Computed values

Task: estimate the rev-vdW-DF2 result for cyclo[CCHCHCHCH]* on Al-terminated Al3Ti(110).
Answer: net Bader charge on the adsorbate -1.49 e, work function change on adsorption (one adsorbate per 1.4 nm²) 0.02 eV and highest harmonic wavenumber of the adsorbate 3127 cm-1

Q: What does r2SCAN+rVV10 give for SiMe3Cl adsorbed on Si(111), with one CH3 on each top Si atom (0.87 intact molecules per nm²)?
A: The net Bader charge on the adsorbate is 0.00 e and the vacuum level shift on adsorption is -0.27 eV.

Q: What does r2SCAN+rVV10 give for 1,3-dimethylimidazol-2-ylidene adsorbed on W(110), with half a layer of O in threefold hollows (2×1) (0.88 intact molecules per nm²)?
A: The net Bader charge on the adsorbate is 0.13 e and the work function change on adsorption is -1.73 eV.

Task: estimate the r2SCAN+rVV10 result for HF on non-crystalline SiO2 with 4.1 F per nm² (0.69 intact molecules per nm²) (remark: one small patch, and a learned potential made the glass; the surface is metastable, as it has a lower form).
Answer: net Bader charge on the adsorbate -0.04 e and vacuum level shift on adsorption 0.09 eV

Task: estimate the r2SCAN+rVV10 result for TiI4 adsorbed on amorphous Al2O3 with 7.2 OH per nm² (coverage 0.90 per nm², intact) (remark: partly dissociated, with a bond stretched by over 18%; one small patch, and a learned potential made the glass; the surface is metastable, as it has a lower form; a bond of the surface opens).
Answer: net Bader charge on the adsorbate -0.12 e and vacuum level shift on adsorption 1.27 eV

Task: estimate the r2SCAN+rVV10 result for CF2 on the bare In0.5Ga0.5As(110) surface (0.69 intact molecules per nm²) (remark: the alloy is an ordered stand-in; a bond of the surface opens).
Answer: net Bader charge on the adsorbate -0.76 e and vacuum level shift on adsorption 0.22 eV

Q: What does rev-vdW-DF2 give for SiH2Br adsorbate on NbSi2(10-12), Si-terminated (remark: some starts fell apart, so it may be short-lived)?
A: The net Bader charge on the adsorbate is -0.55 e, the work function change on adsorption (one adsorbate per 1.53 nm²) is 0.07 eV and the highest harmonic wavenumber of the adsorbate is 1446 cm-1.

Task: estimate the r2SCAN+rVV10 result for HF adsorbed on H-terminated 4H-SiC(000-1), with one H on each top C atom (1.02 intact molecules per nm²).
Answer: net Bader charge on the adsorbate -0.03 e and vacuum level shift on adsorption 0.63 eV

Task: estimate the rev-vdW-DF2 result for HF adsorbed on F-precovered Ru(0001) with 9.8 F atoms per nm² (slab cell with a surface area of 1.02 nm²) (remark: an adsorbed state may be short-lived).
Answer: net Bader charge on the adsorbate 0.03 e, work function change on adsorption -0.10 eV and highest harmonic wavenumber of the adsorbate 1976 cm-1

Task: estimate the r2SCAN+rVV10 result for benzene adsorbed on hydroxylated monoclinic HfO2(-111), with 2.3 terminal OH and 2.3 bridging OH per nm² (coverage 0.76 per nm², intact).
Answer: net Bader charge on the adsorbate 0.04 e and vacuum level shift on adsorption -0.17 eV

Q: What does rev-vdW-DF2 give for MoCpN adsorbed on Mo/N-terminated β-Mo2N(001)?
A: The net Bader charge on the adsorbate is -0.59 e, the work function change on adsorption (one adsorbate per 1.08 nm²) is -0.21 eV and the highest harmonic wavenumber of the adsorbate is 3157 cm-1.

Task: estimate the rev-vdW-DF2 result for TiF2 on the Si/Ti-terminated C54 TiSi2(131) surface (a < b < c setting).
Answer: net Bader charge on the adsorbate -0.05 e, work function change on adsorption (one adsorbate per 1.11 nm²) -0.05 eV and highest harmonic wavenumber of the adsorbate 500 cm-1

Q: What does rev-vdW-DF2 give for the TaNF adsorbate on an ε-TaN(10-11) slab with N termination?
A: The net Bader charge on the adsorbate is 0.08 e, the work function change on adsorption (one adsorbate per 1.12 nm²) is 0.33 eV and the highest harmonic wavenumber of the adsorbate is 682 cm-1.

Q: What does rev-vdW-DF2 give for atomic O adsorbed on Si-terminated tetragonal MoSi2(112) precovered with 12.1 O per nm² (1.24 nm² cell) (remark: the surface itself rearranges; the layer rearranges into a higher form than its reference, and a lower one may exist; the layer has a lower arrangement that the search missed; may include a further rebuilding of the surface)?
A: The net Bader charge on the adsorbate is -1.59 e, the work function change on adsorption is 0.18 eV and the highest harmonic wavenumber of the adsorbate is 753 cm-1.

Task: estimate the r2SCAN+rVV10 result for TiCl4 adsorbed on Co(0001), with a full layer of H in fcc hollows (coverage 1.19 per nm², intact).
Answer: net Bader charge on the adsorbate -0.06 e, work function change on adsorption 0.12 eV and magnitude of the adsorbate's Hirshfeld spin moment 0.00 μB

Task: estimate the rev-vdW-DF2 result for SiH2SiH2 adsorbed on Si-terminated ZrSi2(021) (axes c < a < b).
Answer: net Bader charge on the adsorbate -0.35 e, work function change on adsorption (one adsorbate per 0.92 nm²) -0.49 eV and highest harmonic wavenumber of the adsorbate 2127 cm-1

Q: What does r2SCAN+rVV10 give for SiHMe3 adsorbed on TiN(111), with a full layer of O in the places of the next N, and H on one O in three (coverage 1.08 per nm², intact) (remark: an idealized termination)?
A: The net Bader charge on the adsorbate is 0.02 e and the work function change on adsorption is 0.21 eV.

Q: What does r2SCAN+rVV10 give for BuNH2 adsorbed on bare Cu(111) (1.14 intact molecules per nm²)?
A: The net Bader charge on the adsorbate is 0.06 e and the work function change on adsorption is -1.27 eV.

Task: estimate the rev-vdW-DF2 result for CH3CHCH adsorbed on the Mo(111) surface.
Answer: net Bader charge on the adsorbate -0.86 e, work function change on adsorption (one adsorbate per 1.2 nm²) -0.22 eV and highest harmonic wavenumber of the adsorbate 2978 cm-1

Task: estimate the r2SCAN+rVV10 result for Ti(NMe2)4 adsorbed on β-Si3N4(0001) with 6.0 NH2 and 6.0 NH per nm² (coverage 0.67 per nm², intact).
Answer: net Bader charge on the adsorbate 0.01 e and vacuum level shift on adsorption -0.08 eV

Q: What does rev-vdW-DF2 give for H(ads) on CoSi(100) with Co/Si termination and 8.5 Cl(ads) per nm² already present (slab cell with a surface area of 1.17 nm²) (remark: the surface itself rearranges)?
A: The net Bader charge on the adsorbate is -0.23 e, the work function change on adsorption is 0.26 eV and the highest harmonic wavenumber of the adsorbate is 1349 cm-1.

Task: estimate the rev-vdW-DF2 result for Al(N(CH3)2)(Me-amd) adsorbed on Al/Ir-terminated IrAl(110) (Me-amd: N,N'-dimethylacetamidinate).
Answer: net Bader charge on the adsorbate 0.56 e, work function change on adsorption (one adsorbate per 1.79 nm²) -1.03 eV and highest harmonic wavenumber of the adsorbate 3055 cm-1

Q: What does r2SCAN+rVV10 give for NO adsorbate on a bare β-Ga2O3(010) slab (0.73 intact molecules per nm²) (remark: the surface is metastable, as it has a lower form; a bond of the surface opens)?
A: The net Bader charge on the adsorbate is -0.66 e, the vacuum level shift on adsorption is 0.08 eV and the magnitude of the adsorbate's Hirshfeld spin moment is 0.63 μB.

Q: What does r2SCAN+rVV10 give for clean amorphous InGaZnO4 with adsorbed WF6 (0.86 intact molecules per nm²) (remark: partly dissociated, with a bond stretched by over 18%; one small patch, and a learned potential made the glass; a bond of the surface opens)?
A: The net Bader charge on the adsorbate is -0.48 e and the vacuum level shift on adsorption is 0.43 eV.

Task: estimate the rev-vdW-DF2 result for Al(CH3)2ClI adsorbed on Al-terminated γ-TiAl(110).
Answer: net Bader charge on the adsorbate -0.87 e, work function change on adsorption (one adsorbate per 1.37 nm²) 0.31 eV and highest harmonic wavenumber of the adsorbate 3016 cm-1

Task: estimate the r2SCAN+rVV10 result for trisilylamine adsorbed on Ir(111), with a quarter layer of O in fcc hollows (2×2) (0.98 intact molecules per nm²) (remark: at best metastable, as a reacted form is lower in r2SCAN+rVV10).
Answer: net Bader charge on the adsorbate 0.19 e and work function change on adsorption -0.87 eV

Task: estimate the rev-vdW-DF2 result for P2 adsorbed on Al/Co-terminated CoAl(110).
Answer: net Bader charge on the adsorbate -1.24 e, work function change on adsorption (one adsorbate per 0.91 nm²) 0.08 eV and highest harmonic wavenumber of the adsorbate 315 cm-1

Q: What does rev-vdW-DF2 give for SiH3SiHSiH3 adsorbed on Ni/Si-terminated NiSi(010) (axes b < a < c) (remark: the surface itself rearranges; a bond is so stretched that an adsorbate may be little more than its pieces; some starts fell apart, so it may be short-lived)?
A: The net Bader charge on the adsorbate is 0.17 e, the work function change on adsorption (one adsorbate per 1.16 nm²) is -0.17 eV and the highest harmonic wavenumber of the adsorbate is 2121 cm-1.

Task: estimate the rev-vdW-DF2 result for CH3CHCHN(CH2)CH2 adsorbate on NiSi2(111), Si-terminated.
Answer: net Bader charge on the adsorbate -1.17 e, work function change on adsorption (one adsorbate per 1.15 nm²) -0.99 eV and highest harmonic wavenumber of the adsorbate 3032 cm-1

Q: What does r2SCAN+rVV10 give for F2 adsorbed on hydroxylated anatase TiO2(001) with 4.7 × 10¹⁴ terminal OH per cm² (0.78 intact molecules per nm²) (remark: the real surface's reconstruction is left out; at best metastable, as a reacted form is lower in r2SCAN+rVV10)?
A: The net Bader charge on the adsorbate is -0.16 e and the vacuum level shift on adsorption is 0.21 eV.

Task: estimate the r2SCAN+rVV10 result for Hf(NMe2)4 adsorbed on hydroxylated bixbyite In2O3(111), with 3.4 bridging OH per nm² (0.56 intact molecules per nm²) (remark: at best metastable, as a reacted form is lower in r2SCAN+rVV10; a bond of the surface opens).
Answer: net Bader charge on the adsorbate 0.16 e and vacuum level shift on adsorption 0.20 eV

Q: What does r2SCAN+rVV10 give for TiCl4 adsorbed on bare diamond(100), with symmetric dimers (2×1) (coverage 0.99 per nm², intact) (remark: partly dissociated, with a bond stretched by over 18%)?
A: The net Bader charge on the adsorbate is 0.20 e and the vacuum level shift on adsorption is 0.13 eV.